{"compound": "NbWMo2Si8", "space_group": "I4/mmm", "system": "neutral Mo vacancy, 24-atom cell, from the pure elements", "method": "mBEEF", "energy of formation [eV]": 4.41}
{"compound": "ytterbium dialuminide", "space_group": "Fd-3m, cubic", "system": "neutral Al vacancy defect (Vac_Al), ytterbium-rich, 24 atoms/cell", "method": "BEEF-vdW", "energy of formation [eV]": 1.00}
{"compound": "Co2ZnSn4", "space_group": "R-3m, rhombohedral", "system": "neutral Zn on the Co site (Zn_Co), 28 atoms per supercell, pure elements as reference", "method": "GAM", "remark": "doubtful: it includes the strain energy of another functional's geometry", "energy of formation [eV]": 0.80}
{"compound": "GaAlTeSe", "space_group": "P3m1", "system": "neutral Se vacancy (site 1 of 4), 48-atom cell, from the pure elements", "method": "optB88-vdW", "remark": "doubtful: it includes the strain energy of another functional's geometry", "energy of formation [eV]": 2.84}
{"compound": "Pt3Te8", "space_group": "R-3", "system": "neutral Te vacancy (2-fold site), 33-atom cell, Te-rich", "method": "HSE06", "remark": "doubtful: it includes the strain energy of another functional's geometry", "energy of formation [eV]": 0.95}
{"compound": "ZrTi2VS8", "space_group": "P-1, triclinic", "system": "neutral Ti vacancy defect (Va_Ti) (site 1 of 2), 36 atoms per supercell, pure elements as reference", "method": "PBEsol", "energy of formation [eV]": 5.54}
{"compound": "Rb2NaAlH6", "space_group": "Fm-3m", "system": "neutral H interstitial, 40-atom cell, from the pure elements", "method": "HSE06", "remark": "doubtful: it includes the strain energy of another functional's geometry", "energy of formation [eV]": 2.03}
{"compound": "YIr4Ge6", "space_group": "I-42m, tetragonal", "system": "neutral Ge vacancy defect (Vac_Ge) (site 1 of 2), 33 atoms per supercell, pure elements as reference", "method": "PET-OMat-S (machine-learned potential)", "energy of formation [eV]": 1.09}
{"compound": "La2Co2Si", "space_group": "R-3m, rhombohedral", "system": "neutral Si vacancy defect (Vac_Si), 35 atoms per supercell, pure elements as reference", "method": "r²SCAN", "energy of formation [eV]": 3.80}
{"compound": "ordered Hf0.875Zr0.125N", "space_group": "P-1, triclinic", "system": "neutral Hf vacancy defect (Vac_Hf) (site 1 of 4), 32 atoms per supercell, pure elements as reference", "method": "r²SCAN+D3(BJ)-ATM", "remark": "doubtful: it includes the strain energy of another functional's geometry", "energy of formation [eV]": 1.62}
{"compound": "Sr3Au4Cu2", "space_group": "C2/m", "system": "neutral O interstitial, 27-atom cell, from the pure elements", "method": "LDA", "remark": "doubtful: it includes the strain energy of another functional's geometry", "energy of formation [eV]": -3.45}
{"compound": "ordered In0.875Ga0.125P", "space_group": "Fmm2, orthorhombic", "system": "neutral P vacancy defect (Vac_P) (site 4 of 4), 32 atoms per supercell, pure elements as reference", "method": "LDA", "remark": "doubtful: it includes the strain energy of another functional's geometry", "energy of formation [eV]": 2.73}